Calculated properties

triclinic IrPd2Ge4 [P-1, no. 2] | PBEsol | electronic density of states near the Fermi level (within about 0.4 eV) 0.335 states/eV per atom
MgTi2Pt2CuZn2 [P-4m2], neutral Cu-on-Ti antisite, 32-atom cell | r2SCAN | electronic density of states near the Fermi level (within about 0.4 eV) 0.535 states/eV per atom